CF4/Si(111):H, with each top-layer Si bonded to a single H, non-dissociative adsorption, θ = 0.87 nm⁻²
functional: HSE06-D3//r2SCAN+rVV10
remark: not checked against measurements
binding energy to the surface (negative if bound): -0.11 eV

BCl3/α-cristobalite SiO2(101) with 4.9 F nm⁻², non-dissociative adsorption, θ = 0.61 nm⁻²
functional: ωB97M-V//r2SCAN+rVV10
remark: not checked against measurements
binding energy to the surface (negative if bound): -0.36 eV